Simulation summary

| Crystal | Space group | System | Theory | Remark | Result |
|---|---|---|---|---|---|
| SnCuLa$_3$Se$_7$ | P6$_3$, hexagonal | self-trapped hole (STH) | r²SCAN+rVV10 | - | trapping energy 0.01 eV; level above valence band 0.23 eV; distortion energy 0.22 eV |
| SrNH | Pnma, orthorhombic | self-trapped electron polaron | DFT-r2SCAN | no self-trapped carrier was found | trapping energy 0.00 eV |
| CdCu$_2$GeTeS$_3$ | Cm, monoclinic | self-trapped hole (STH) | DFT-r2SCAN | no self-trapped carrier was found | trapping energy 0.00 eV |
| ZnHgS$_2$ | Pmn2$_1$, orthorhombic | self-trapped electron polaron | DFT-r2SCAN | no self-trapped carrier was found | trapping energy 0.00 eV |
| wollastonite-1A (CaSiO$_3$) | - | self-trapped electron polaron | DFT-r2SCAN | no self-trapped carrier was found | trapping energy 0.00 eV |
| C$_7$H$_7$LiO$_4$ | P2$_1$/c, monoclinic | self-trapped hole (STH) | r²SCAN+rVV10 | - | trapping energy 0.54 eV; level above valence band 1.22 eV; distortion energy 0.68 eV; hopping barrier 0.26 eV |
| VNbCu$_6$Te$_8$ | P$\bar{4}$2m, tetragonal | self-trapped electron polaron | r²SCAN+rVV10 | no self-trapped carrier was found | trapping energy 0.00 eV |
| Hf3ZrO8 | P-1 | self-trapped hole | DFT-r2SCAN | - | trapping energy 0.39 eV; level above valence band 1.28 eV; distortion energy 0.89 eV |